Pb5V3O12 in P63/m, no. 176; DFT-r2SCAN (remark: the magnetic order is undecided); largest atomic magnetic moment: 0.56 μB; μ_0M_s: 0.00 T; energy advantage of parallel spin alignment over the best alternative arrangement: -7 meV per magnetic atom
ZrGeSi in C2/c, no. 15; DFT-r2SCAN; K0: 127 GPa
Tb3ReB7 in Cmcm; linear response in PBEsol; total EPC strength: 0.57
CoSO4 in Cmcm; r2SCAN+U; total magnetic moment per atom: 0.00 μ_B/atom
orthorhombic perovskite CaCrO3; DFT-r2SCAN; modulus of rigidity: 109 GPa; Young's modulus of elasticity: 276 GPa
Lu3Mn3Ga2Si in P-62m, no. 189; r2SCAN+DMFT at 600 K with a fixed double counting, paramagnetic, with an assumed rate for phonons; ρ(T = 600 K) calculated within DMFT: 278 μΩ·cm; S (DMFT, 600 K): -2.9 μV/K
CaNi4O6 in Cmcm; DFT-r2SCAN; K0: 182 GPa
La3ZnGa2 in P-3m1, no. 164; DFT-r2SCAN; vF (rms): 3.15 10⁵ m/s; ħω_p,a: 2.86 eV; unscreened plasma frequency along b: 2.86 eV; Drude plasma frequency for E ∥ c: 2.98 eV